crystal	symmetry	method	result
C3H7MnNO7	P2_12_12_1	r2SCAN+U+rVV10	mean Bader charge (N) -0.64 e; mean Bader charge (H) 0.35 e; mean Bader charge (Mn) 1.61 e; mean Bader charge (C) 1.71 e; mean Bader charge (O) -1.22 e
Br6 Cs1 Pb1 Tl1	P312	r2SCAN+rVV10	mean Bader charge (Cs) 0.87 e; mean Bader charge (Tl) 1.18 e; mean Bader charge (Pb) 1.21 e; mean Bader charge (Br) -0.54 e
Zr2NbRh5	Pbam	r2SCAN meta-GGA	mean Bader charge (Zr) 1.72 e; mean Bader charge (Nb) 1.38 e; mean Bader charge (Rh) -0.96 e
TaWMo	I4mm	r2SCAN meta-GGA	mean Bader charge (Ta) 0.66 e; mean Bader charge (W) -0.43 e; mean Bader charge (Mo) -0.23 e
Bi1 F6 Fe1	R-3	r2SCAN+U	mean Bader charge (Bi) 2.32 e; mean Bader charge (Fe) 2.16 e; mean Bader charge (F) -0.75 e
Ag1 Ba1 In2 Zn1	Imm2	r2SCAN meta-GGA	mean Bader charge (Ba) 1.25 e; mean Bader charge (Ag) -0.48 e; mean Bader charge (Zn) -0.24 e; mean Bader charge (In) -0.27 e
Al1 Ba2 Ir1	R3m	r2SCAN+rVV10	mean Bader charge (Ba) 0.79 e; mean Bader charge (Ir) -2.90 e; mean Bader charge (Al) 1.32 e
Ca2 Hf1 P4 Ti1	P2/m	r2SCAN meta-GGA	mean Bader charge (Ca) 1.41 e; mean Bader charge (Hf) 1.95 e; mean Bader charge (Ti) 1.67 e; mean Bader charge (P) -1.61 e